Computed values

1. slab model of the orthorhombic Pca21 ZrO2 (101) surface (free-standing, 8 cation layers), polar axis c, 1×2 cell, with 1 × (OH⁻ added on the positive face and H⁺ added on the negative face) per 74 Å² cell: r2SCAN on r2SCAN+rVV10 geometries (remark: not checked against measurements; includes the effect of the field from its faces' net charge) slab energy in excess of the bulk crystal and free H2O at 0 K, divided by the total area of both surfaces 1.504 J/m^2, excess energy over the bulk monoclinic (P21/c) polymorph and free H2O molecules at 0 K 485.1 meV per cation, formation energy per pair of surface charges from the clean film and H2O (negative when energetically favoured) -3.674 eV